First-principles data

bulk ZnO (P63mc) in which cadmium occupies 2.78% of the zinc positions (impurity density 1.2×10²¹ cm⁻³), periodic array of neutral dopants, at the undoped r2SCAN lattice, no spin-orbit coupling by HSE06 on r²SCAN geometries (remark: not checked against measurements) → electron–dopant coupling strength (RMS matrix element × cell volume, Δk = 0.60 Å⁻¹, 1.05 eV from the CB edge) 47 eV Å³
InAs (F-43m) with S on 3.12% of the As sites (5.6×10²⁰ cm⁻³), periodic array of neutral dopants, at the undoped r2SCAN+rVV10 lattice, no spin-orbit coupling by HSE06 on r²SCAN geometries (remark: not checked against measurements) → electron–dopant coupling strength (RMS matrix element × cell volume, Δk = 0.90 Å⁻¹, 1.27 eV from the CB edge) 98 eV Å³
InGaZnO$_{4}$ (R3m) containing 3.1×10²¹ cm⁻³ of Ge_Zn defects (25% of Zn sites), crystal with Ga and Zn in separate layers, periodic array of neutral dopants, at the undoped r2SCAN lattice, no spin-orbit coupling by LAK on r²SCAN geometries (remark: not checked against measurements) → electron–dopant coupling strength (RMS matrix element × cell volume, Δk = 1.12 Å⁻¹, 2.69 eV from the CB edge) 58 eV Å³
SnO$_{2}$:Sb (P42/mnm, 3.12% of Sn sites, [Sb] = 8.6×10²⁰ cm⁻³), periodic array of neutral dopants, at the undoped r2SCAN lattice, no spin-orbit coupling by LAK on r²SCAN geometries (remark: not checked against measurements) → electron–dopant coupling strength (RMS matrix element × cell volume, Δk = 0.66 Å⁻¹, 1.28 eV from the CB edge) 120 eV Å³